Calculated properties

| compound | symmetry | functional | remark | electron effective mass [m_e] |
|---|---|---|---|---|
| CsK2BiF6 | R3 | r2SCAN+rVV10 | - | 1.15 |
| Li3AlGa2O6 | P-31m | DFT (r2SCAN) | - | 0.48 |
| FrCsAgInCl6 | F-43m | PBEsol+SOC | - | 0.26 |
| K4GaI5 | I4 | DFT (PBEsol) | - | 0.51 |
| CuAu5As2 | I4/mmm | DFT (r2SCAN) | - | 0.10 |
| GeAl2O4 | Ama2 | AM05 | - | 1.02 |
| AgGaTe2O8 | C2/m | DFT (PBEsol) | doubtful: the gap is so narrow that the bands may be inverted | 0.33 |
| Be4CdTe5 | I-4m2 | DFT (PBEsol) | - | 0.37 |
| Ag2HgGeSe4 | I-42m | TASK | - | 0.06 |
| Cd6S2Te3Se | P1 | EV93 | - | 0.13 |
| Ba2SrO3 | Immm | TASK | - | 0.52 |
| ordered In0.5Ga0.25Al0.25Sb0.5P0.5 | P1 | DFT (PBEsol) | - | 0.05 |
| ordered Ga0.5Al0.5P0.25Sb0.75 | Pmm2 | DFT (r2SCAN) | - | 0.15 |
| BaPtWO6 | P312 | DFT (PBEsol) | doubtful | 2.36 |
| BaLuO2Cl | P4mm | DFT (PBEsol) | - | 0.41 |
| TiSi5C6 | P3m1 | hybrid DFT (HSE06) | - | 1.05 |
| ordered BeZnSe0.5S1.5 | Cm | DFT (r2SCAN) | - | 0.40 |
| LiHfRhPb | F-43m | DFT (r2SCAN) | doubtful | 2.05 |
| Ba4BiTe2Br | I4/mmm | HSEsol | doubtful | 0.35 |
| In2Al4P5Sb | P3m1 | DFT (PBEsol) | doubtful: the gap is so narrow that the bands may be inverted | 0.36 |
| Lu2MoO6 | I-42m | DFT (r2SCAN) | - | 2.64 |
| CsMg2Zn2As3 | Pmmm | DFT (r2SCAN) | - | 0.17 |
| LiTaO2 | P63/mmc | DFT-LDA | doubtful | 2.23 |
| BiInSe3 | P21/m | r2SCAN+D3(BJ)-ATM | - | 0.14 |
| SrHfV2O8 | C2/m | BLYP+U | - | 1.20 |
| MgAgCl3 | R-3 | LDA (VWN) | - | 0.32 |
| K2Li2SnTe4 | Fmm2 | r2SCAN+D3(BJ)-ATM | - | 0.48 |
| AgCd2GaSe4 | I-42m | BEEF-vdW | - | 0.05 |
| Ba2Sr2AsSbBr2 | P2/m | DFT (r2SCAN) | - | 0.44 |
| ordered Ba2AsBr0.5I0.5 | R-3m | DFT (PBEsol) | - | 0.42 |
| BaZnAsI | R-3m | mTASK | - | 0.16 |
| ordered Zr0.75Ti0.25Se2 | Cm | DFT (r2SCAN) | - | 0.43 |